First-principles data

Calculations on LuSc (P6̄m2, hexagonal) with GGA-PBEsol (remark: doubtful) yield a mass per unit volume of 7.081 g/cc.
Calculations on a sheet of GaSe with LAK yield an E_vac − E_CBM of 3.2 eV.
Calculations on a 2D form of ordered AlSe₀.₅S₀.₅ (two layers, parallel, Se over S) with r2SCAN+D3(BJ) yield an ionization potential (IP) of 6.1 eV.
Calculations on ZrCrCN (P3m1, trigonal) with GGA-PBEsol yield a formation energy per atom of -0.4 eV/atom.